We ran r2SCAN meta-GGA on CaRhCoP2 (I-4m2) and found that its total magnetic moment per atom is 0.21 μB/atom.

When a (11-20)-oriented surface of FeCs2F6 (P-3m1) (12.2 Å thick) is calculated with HSE06 hybrid DFT, the highest spin magnetic moment among all atomic sites is 3.408 Bohr magnetons.

We ran vdW-DF-C09 on a (110)-oriented surface of Zn4Pt5Sc (P4/mmm) (4.1 Å thick) (remark: doubtful: it includes the strain energy of another functional's geometry) and found that its surface energy γ is 2.09 J/m².

We ran DFT (PBEsol) on a Ga atom occupying a Zn lattice site (3-fold site) in Zn5PdSr2 (P21/m) (1 out of 20) and found that its electronic density of states near the Fermi level (within about 0.4 eV) is 0.477 states/eV per atom.

When a (100)-oriented surface of AlCu2Ni (I-4m2) (5.4 Å thick) is calculated with WC (remark: doubtful: it includes the strain energy of another functional's geometry), the surface energy γ is 1.93 J/m².

We ran PBEsol+SOC on ZnPtMg (F-43m) (remark: doubtful) and found that its electronic density of states near the Fermi level (within about 0.4 eV) is 0.332 states/eV per atom.

When Se substituting for In in delafossite AgInO2 (R-3m) (1 in 7) is calculated with DFT (PBEsol), the calculated largest gap near EF is 0.953 eV and the calculated highest occupied to lowest unoccupied eigenvalue gap is 0.000 eV. In the lab, undoped AgInO2 (α, delafossite, R-3m) shows a band gap of 1.92 eV.

When a Cu atom occupying a Cd lattice site in SnCdGe2O7 (Imma) (1 out of 4) is calculated with r2SCAN meta-GGA, the net spin magnetic moment per cell is 1 Bohr magnetons and the highest spin magnetic moment among all atomic sites is 0.690 Bohr magnetons.

We ran r²SCAN+D3(BJ)-ATM+SOC on an Ir atom occupying a Sn lattice site in A15 SnTa3 (1 out of 8) and found that its substitution energy is -1.21 eV.

When MoWPt4 (Pmmn) is calculated with r2SCAN meta-GGA, the formation energy from the elements is -0.37 eV/atom.

We ran mBEEF on a (10-11)-oriented surface of Sn6Fe6Hf (P6/mmm) (8.1 Å thick) (remark: not the ground state) and found that its electronic density of states near the Fermi level (within about 0.2 eV) is 0.619 states/eV per atom, its spin polarization P close to the Fermi level is -20.35 % and its highest spin magnetic moment among all atomic sites is 2.730 Bohr magnetons.

When the (001) surface of Zr2O (P42/mnm) (9.8 Å film) is calculated with HSE12s, the calculated energy gap is 0.00 eV.

We ran PET-OMAD-S (machine-learned potential) on the (11-20) surface of LaHg2 (P6/mmm) (7.5 Å film) and found that its surface energy γ is 0.84 J/m².

We ran HSE06 hybrid DFT on half-Heusler NiTiGe and found that its bulk modulus K is 164 GPa.

We ran r2SCAN meta-GGA on a thin film exposing the (11-20) face of V2TiC2 (ca. 7 Å thick, in the ordered crystal's own setting) and found that its work function φ is 3.57 eV.

We ran r2SCAN meta-GGA on Sb substituting for Ge in Ti4AlGeC2 (P-6m2) (1 in 4) and found that its electronic density of states near the Fermi level (within about 0.4 eV) is 0.385 states/eV per atom.

We ran r2SCAN meta-GGA on SnIn3Ag2Zr2 (Fmmm) and found that its density ρ is 8.586 g/cc, its average nearest-neighbor distance is 3.045 Å, its cell length a is 8.429 Å, its b is 8.791 Å, its c lattice constant is 8.993 Å and its average distance from In to its 12 nearest neighbors is 3.090 Å.

We ran optPBE-vdW on a neutral La-on-Au antisite defect in AuLa2Ge (P4/mmm) (supercell size: 32 atoms) and found that its electronic density of states near the Fermi level (within about 0.4 eV) is 0.935 states/eV per atom.

We ran HSE06 hybrid DFT on a (010)-oriented surface of Bi2PdCs2 (Cmcm) (15.1 Å thick) and found that its calculated smallest valence-to-conduction band gap at the same k-point is 1.256 eV.

When Sc5PBi3As (Imm2) is calculated with DFT (PBEsol), the electronic density of states near the Fermi level (within about 0.4 eV) is 0.282 states/eV per atom and the energy relative to the composition-weighted average of Sc5PBi4 and Sc5PAs4 in their Immm forms is 12.19 meV/atom.

We ran PET-MAD-S 1.6 (machine-learned potential) on Zn5Te2SSe2 (P1) and found that its G_Hill is 27.98 GPa, its isotropic Young's modulus in the Voigt–Reuss–Hill (VRH) scheme is 72.00 GPa, its highest Gamma-point phonon wavenumber of the calculated cell is 285.2 cm-1, its energy relative to the composition-weighted average of Zn5S3Se2 and Zn5Te3Se2 in their C2 forms is 13.86 meV/atom, its νH is 0.287 and its polycrystalline P-wave velocity is 4.202 km/s.

When a Pb atom occupying a Nb lattice site in Co8Nb2TaTi (P-4m2) (1 out of 4) is calculated with MS0 (remark: doubtful), the net spin magnetic moment per cell is 19.06 Bohr magnetons.

When a two-dimensional structure of chromium selenide bromide (CrSeBr) (P3m1) (2 layers thick) is calculated with r²SCAN+rVV10 (remark: doubtful), the ionization potential (IP) is 5.26 eV.

When a neutral Ar interstitial in antiperovskite rubidium auride oxide (40-site supercell, all Δμ = 0 relative to the elemental phases) is calculated with MACE-MPA-0 (machine-learned potential), the ΔEf is 0.17 eV.